1. F6NpSn (Fm-3m): r²SCAN+U NN Np–F separation 2.18 Å, NN Sn–F separation 2.38 Å
2. F4SbTl (P2_1/c): r2SCAN NN Sb–F separation 1.96 Å, NN Tl–F separation 2.65 Å
3. BeO3Si (Ibam): r2SCAN NN Si–O separation 1.62 Å, NN Be–O separation 1.64 Å
4. C2GaHf4Zn (P-6m2): r2SCAN NN Hf–C separation 2.26 Å, NN Hf–Ga separation 2.93 Å, NN Hf–Zn separation 2.96 Å